HSE06 predicts that F on O's site next to interstitial H in HfSiO4 (space group I41/amd) (remark: some electrons of F_O–H_i(-4) may be the host's own; the host may rearrange around F_O(-1)) has a pair binding energy (positive = bound) for Fermi level at the conduction band minimum of 0.32 eV.
HSE06 predicts that the zinc-vacancy pair (Zn<sub>Ga</sub>–Va<sub>Sb</sub>) in GaSb (remark: v_Sb can rearrange into a lower defect) has a pair binding energy (positive = bound) for Fermi level at the valence band maximum of 0.82 eV, a pair binding energy (positive = bound) for Fermi level in the middle of the gap of 0.62 eV and a pair binding energy (positive = bound) for neutral pair from neutral constituents of 1.13 eV.
r2SCAN predicts that the indium-lithium pair (In<sub>Ga</sub>–Li<sub>Ga</sub>) in beta-Ga<sub>2</sub>O<sub>3</sub> has a pair binding energy (positive = bound) for (In<sub>Ga</sub>–Li<sub>Ga</sub>)<sup>0</sup> from In<sub>Ga</sub><sup>0</sup> + Li<sub>Ga</sub><sup>0</sup> of 0.00 eV, a pair binding energy (positive = bound) for (In<sub>Ga</sub>–Li<sub>Ga</sub>)<sup>-1</sup> from In<sub>Ga</sub><sup>0</sup> + Li<sub>Ga</sub><sup>-1</sup> of 0.08 eV and a pair binding energy (positive = bound) for (In<sub>Ga</sub>–Li<sub>Ga</sub>)<sup>-2</sup> from In<sub>Ga</sub><sup>0</sup> + Li<sub>Ga</sub><sup>-2</sup> of 0.00 eV.
HSE06 predicts that the silicon-silicon pair (Si<sub>Zr</sub>–Si<sub>Zr</sub>) in monoclinic ZrO<sub>2</sub> (remark: some electrons of Si_Zr–Si_Zr(-2) may be the host's own) has a pair binding energy (positive = bound) for (Si<sub>Zr</sub>–Si<sub>Zr</sub>)<sup>-2</sup> from Si<sub>Zr</sub><sup>-1</sup> + Si<sub>Zr</sub><sup>-1</sup> of 0.95 eV.
HSE06 gives the magnesium-titanium pair (Mg<sub>Si</sub>–Ti<sub>Si</sub>) in beta-Si<sub>3</sub>N<sub>4</sub> (space group P6<sub>3</sub>/m, hexagonal) a pair binding energy (positive = bound) for (Mg<sub>Si</sub>–Ti<sub>Si</sub>)<sup>0</sup> from Mg<sub>Si</sub><sup>0</sup> + Ti<sub>Si</sub><sup>0</sup> of 0.63 eV, a pair binding energy (positive = bound) for (Mg<sub>Si</sub>–Ti<sub>Si</sub>)<sup>-1</sup> from Mg<sub>Si</sub><sup>-1</sup> + Ti<sub>Si</sub><sup>0</sup> of 0.10 eV and a pair binding energy (positive = bound) for (Mg<sub>Si</sub>–Ti<sub>Si</sub>)<sup>-2</sup> from Mg<sub>Si</sub><sup>-2</sup> + Ti<sub>Si</sub><sup>0</sup> of 0.18 eV.
HSE06 gives the lutetium-fluorine pair (Lu<sub>Hf</sub>–F<sub>i</sub>) in monoclinic HfO<sub>2</sub> (space group P2<sub>1</sub>/c, monoclinic) (remark: the host may rearrange around Lu_Hf–F_i(-1); Lu_Hf–F_i can rearrange into a lower defect; the host may rearrange around F_i(0); F_i can rearrange into a lower defect) a pair binding energy (positive = bound) for (Lu<sub>Hf</sub>–F<sub>i</sub>)<sup>-1</sup> from Lu<sub>Hf</sub><sup>-1</sup> + F<sub>i</sub><sup>0</sup> of 0.47 eV.
r2SCAN predicts that the antimony-antimony pair (Sb<sub>Si</sub>–Sb<sub>Si</sub>) in Si has a pair binding energy (positive = bound) for (Sb<sub>Si</sub>–Sb<sub>Si</sub>)<sup>+2</sup> from Sb<sub>Si</sub><sup>+1</sup> + Sb<sub>Si</sub><sup>+1</sup> of -0.55 eV.
r2SCAN gives the lithium-phosphorus pair (Li<sub>Ga</sub>–P<sub>N</sub>) in GaN (remark: Li_Ga–P_N can rearrange into a lower defect) a pair binding energy (positive = bound) for (Li<sub>Ga</sub>–P<sub>N</sub>)<sup>-1</sup> from Li<sub>Ga</sub><sup>-1</sup> + P<sub>N</sub><sup>0</sup> of 1.03 eV and a pair binding energy (positive = bound) for (Li<sub>Ga</sub>–P<sub>N</sub>)<sup>-2</sup> from Li<sub>Ga</sub><sup>-2</sup> + P<sub>N</sub><sup>0</sup> of 0.23 eV.
HSE06 predicts that Si on Y's site next to a vacancy of Y in cubic Y2O3 (space group Ia-3) (remark: the host may rearrange around Si_Y–v_Y(-4); Si_Y–v_Y(-4) may not be converged; some electrons of Si_Y(-2) may be the host's own) has a pair binding energy (positive = bound) for Fermi level at the conduction band minimum of -0.05 eV.
r2SCAN predicts that the carbon-lithium pair (C<sub>O</sub>–Li<sub>i</sub>) in low quartz (SiO<sub>2</sub>) has a pair binding energy (positive = bound) for (C<sub>O</sub>–Li<sub>i</sub>)<sup>0</sup> from C<sub>O</sub><sup>-1</sup> + Li<sub>i</sub><sup>+1</sup> of 1.69 eV and a pair binding energy (positive = bound) for (C<sub>O</sub>–Li<sub>i</sub>)<sup>-1</sup> from C<sub>O</sub><sup>-2</sup> + Li<sub>i</sub><sup>+1</sup> of 3.05 eV.
r2SCAN gives the silicon-vacancy pair (Si<sub>Zn</sub>–Va<sub>Zn</sub>) in ZnO a pair binding energy (positive = bound) for (Si<sub>Zn</sub>–Va<sub>Zn</sub>)<sup>+2</sup> from Si<sub>Zn</sub><sup>+2</sup> + Va<sub>Zn</sub><sup>0</sup> of 0.82 eV, a pair binding energy (positive = bound) for (Si<sub>Zn</sub>–Va<sub>Zn</sub>)<sup>+1</sup> from Si<sub>Zn</sub><sup>+2</sup> + Va<sub>Zn</sub><sup>-1</sup> of 1.48 eV and a pair binding energy (positive = bound) for (Si<sub>Zn</sub>–Va<sub>Zn</sub>)<sup>0</sup> from Si<sub>Zn</sub><sup>+2</sup> + Va<sub>Zn</sub><sup>-2</sup> of 2.07 eV.
HSE06 gives Si on C's site next to Sn on C's site in C (space group Fd-3m) (remark: Si_C–Sn_C(-2) may not be converged) a pair binding energy (positive = bound) for (Si<sub>C</sub>–Sn<sub>C</sub>)<sup>-2</sup> from Si<sub>C</sub><sup>0</sup> + Sn<sub>C</sub><sup>0</sup> + 2 e⁻ of -1.96 eV.
r2SCAN gives the lanthanum-zirconium pair (La<sub>Al</sub>–Zr<sub>Al</sub>) in alpha-Al<sub>2</sub>O<sub>3</sub> (space group R-3c, rhombohedral) a pair binding energy (positive = bound) for (La<sub>Al</sub>–Zr<sub>Al</sub>)<sup>+3</sup> from La<sub>Al</sub><sup>+2</sup> + Zr<sub>Al</sub><sup>+1</sup> of -0.34 eV, a pair binding energy (positive = bound) for (La<sub>Al</sub>–Zr<sub>Al</sub>)<sup>+2</sup> from La<sub>Al</sub><sup>+1</sup> + Zr<sub>Al</sub><sup>+1</sup> of 0.01 eV, a pair binding energy (positive = bound) for (La<sub>Al</sub>–Zr<sub>Al</sub>)<sup>+1</sup> from La<sub>Al</sub><sup>0</sup> + Zr<sub>Al</sub><sup>+1</sup> of 0.36 eV, a pair binding energy (positive = bound) for (La<sub>Al</sub>–Zr<sub>Al</sub>)<sup>0</sup> from La<sub>Al</sub><sup>0</sup> + Zr<sub>Al</sub><sup>0</sup> of 0.47 eV and a pair binding energy (positive = bound) for (La<sub>Al</sub>–Zr<sub>Al</sub>)<sup>-1</sup> from La<sub>Al</sub><sup>0</sup> + Zr<sub>Al</sub><sup>-1</sup> of 0.86 eV.
HSE06 gives the magnesium-magnesium pair (Mg<sub>Hf</sub>–Mg<sub>Hf</sub>) in HfZrO<sub>4</sub> (space group Pc, monoclinic) (alloy in an ordered configuration) (remark: Mg_Hf–Mg_Hf(-4) can rearrange into a lower defect; Mg_Hf–Mg_Hf(-4) may not be converged) a pair binding energy (positive = bound) for (Mg<sub>Hf</sub>–Mg<sub>Hf</sub>)<sup>-4</sup> from Mg<sub>Hf</sub><sup>-2</sup> + Mg<sub>Hf</sub><sup>-2</sup> of -0.56 eV.
HSE06 gives a complex of a substitutional vanadium impurity at the silicon site and a silicon vacancy defect in 4H-SiC (space group P6<sub>3</sub>mc, hexagonal) (remark: V_Si–v_Si can rearrange into a lower defect; v_Si can rearrange into a lower defect) a pair binding energy (positive = bound) for (V<sub>Si</sub>–Va<sub>Si</sub>)<sup>-1</sup> from V<sub>Si</sub><sup>0</sup> + Va<sub>Si</sub><sup>-1</sup> of 0.74 eV, a pair binding energy (positive = bound) for (V<sub>Si</sub>–Va<sub>Si</sub>)<sup>-2</sup> from V<sub>Si</sub><sup>-1</sup> + Va<sub>Si</sub><sup>-1</sup> of 0.38 eV and a pair binding energy (positive = bound) for (V<sub>Si</sub>–Va<sub>Si</sub>)<sup>-3</sup> from V<sub>Si</sub><sup>-1</sup> + Va<sub>Si</sub><sup>-2</sup> of 0.13 eV.
HSE06 gives the oxygen-vacancy pair (O<sub>N</sub>–Va<sub>N</sub>) in BN (space group F-43m, cubic) (remark: O_N–v_N can rearrange into a lower defect; v_N can rearrange into a lower defect) a pair binding energy (positive = bound) for Fermi level at the valence band maximum of -1.86 eV, a pair binding energy (positive = bound) for Fermi level in the middle of the gap of -0.73 eV, a pair binding energy (positive = bound) for Fermi level at the conduction band minimum of 1.80 eV and a pair binding energy (positive = bound) for neutral pair from neutral constituents of 3.27 eV.
HSE06 gives the indium-selenium pair (In<sub>Ga</sub>–Se<sub>As</sub>) in GaAs a pair binding energy (positive = bound) for (In<sub>Ga</sub>–Se<sub>As</sub>)<sup>+1</sup> from In<sub>Ga</sub><sup>0</sup> + Se<sub>As</sub><sup>+1</sup> of 0.09 eV.
HSE06 predicts that Ga on Zn's site next to W on In's site in InGaZnO4 (space group P2/m) (an ordered alloy) has a pair binding energy (positive = bound) for Fermi level at the conduction band minimum of -0.35 eV and a pair binding energy (positive = bound) for neutral pair from neutral constituents of -0.35 eV.
HSE06 predicts that Mg on In's site next to a vacancy of In in bixbyite In2O3 (space group Ia-3) (remark: Mg_In–v_In(+2) can rearrange into a lower defect; the host may rearrange around Mg_In–v_In(+2); the host may rearrange around Mg_In(+1); v_In(+2) can rearrange into a lower defect; the host may rearrange around v_In(+2)) has a pair binding energy (positive = bound) for Fermi level at the host's own trapped hole's level of 0.77 eV.